sodium tantalate in Pnma, (011) facet by r2SCAN → ionization potential 5.98 eV
Y2HgO4 in C2/m, (001) surface by r2SCAN → ionization potential 6.37 eV
PbGa2O4 (lead gallium oxide) in Ama2, (100) facet by r2SCAN → ionization potential 6.53 eV
Co2P2O7 in P21/c, (010) surface by r2SCAN+U+rVV10 → ionization potential 7.27 eV
CuMnO2 in C2/m, (100) surface by r2SCAN → ionization potential 5.08 eV
La2Ni2O5 (lanthanum nickel oxide) in C2/c, (101) facet by r2SCAN → ionization potential 3.85 eV
ferric titanate in C2/c, (10-1) facet by r2SCAN → ionization potential 6.58 eV
Y8Sc7GaO24 (yttrium scandium gallium oxide) in P-1, (201) facet by r2SCAN → ionization potential 6.38 eV
β-Mg2P2O7 in C2/m, (110) surface by r2SCAN → ionization potential 7.68 eV
Ca6MnN5 (calcium manganese nitride) in P63/mcm, (10-12) facet by r2SCAN → ionization potential 2.13 eV
CdZn2S3 (cadmium zinc sulfide) in Cmc21, (100) facet by r2SCAN → ionization potential 6.53 eV
KSbSe2 in P-1, (010) surface by r2SCAN+rVV10 → ionization potential 4.58 eV